{"compound": "Ti2TaRe", "space_group": "I4/mmm", "method": "r2SCAN", "computed E_g [eV]": 0.00}
{"compound": "NaCaSb", "space_group": "P-62m", "method": "r2SCAN+rVV10", "static dielectric constant ε_0": 16.9}
{"compound": "Th3B2C3", "space_group": "P2/m", "method": "PBEsol", "magnetization M [μB per atom]": 0.00}
{"compound": "Tl4GeS4", "space_group": "Cc", "method": "r2SCAN+rVV10", "crystal density [g/cm3]": 6.88, "E_compound − E_competing phases [meV/atom]": -25, "cohesive energy of the solid [eV atom⁻¹]": 3.36, "experiment": "Tl4GeS4 (monoclinic): density 6.83 g/cm³ (X-ray density)"}